With PBEsol on HSE06 geometries, we obtain for rhodium at an interstitial site (Rh_i) in GaN (gallium mononitride) (charge 0, spin 1/2, about C1 symmetry, nucleus: Ga with 4 N at 1.89 to 2.12 Å and 1 Rh at 2.30 Å, 2.3 Å from the atom with the most spin) (remark: the isotropic part lacks core polarization) a ⁶⁹Ga isotropic hyperfine coupling of -42.2 MHz and a ⁶⁹Ga anisotropic hyperfine parameter b (A∥ = a + 2b) of 4.06 MHz.